DFT results

crystal & symmetry & method & rms Fermi velocity [×10⁶ m/s] & ω$_{log}$ [meV] & root-mean-square phonon energy ħω_2 weighted by electron–phonon coupling [meV] & λ⟨(ħω)²⟩ [meV²] & energy below which phonons contribute 50% of the EPC constant λ [meV] & maximum phonon energy [meV] \\
\hline
CaAl$_4$ & No. 139 & DFT-r2SCAN & 0.80 & 15 & 22 & 200 & 14 & 50 \\